crystal & functional & remark & result \\
\hline
a-Se35Si25Te40 & r²SCAN+rVV10 & a learned potential made the glass; this method failed its lab check; its conductivities tend to be low & Allen-Feldman thermal conductivity (600 K) 0.120 W/(m K) \\
amorphous C64Si36 at 2.861 g/cm³ & r²SCAN+rVV10 & a learned potential made the glass; this method failed its lab check; its conductivities tend to be low & Allen-Feldman thermal conductivity (600 K) 1.57 W/(m K) \\
a-Zr0.59Y0.31Ta0.1O1.895 & r²SCAN+rVV10 & a learned potential made the glass & Cahill-Pohl minimum thermal conductivity at 300 K 1.0 W/(m K); Cahill-Pohl minimum thermal conductivity at high temperature 1.2 W/(m K); longitudinal speed of sound 5.66 km/s; transverse speed of sound 2.90 km/s \\
amorphous Ge27Se45Te28 & r²SCAN+rVV10 & a learned potential made the glass & mean Born charge (Ge) 2.35 e; mean Born charge (Se) -1.36 e; mean Born charge (Te) -0.08 e \\